First-principles data

r2SCAN predicts that Si substituting for Cu at the (112)[1-10] symmetric tilt grain boundary in θ-CuAl2 (substituting for Cu 1.5 Å from the boundary plane, one solute atom per 0.83 nm²) (remark: not checked against measurements) has a segregation energy from a substitutional site in bulk CuAl2 (negative if bound) of 0.30 eV.